Simulation summary

Task: estimate the PBEsol result for gadolinium niobate (GdNbO4) [No. 13].
Answer: max. atomic spin moment m_s 6.783 μ_B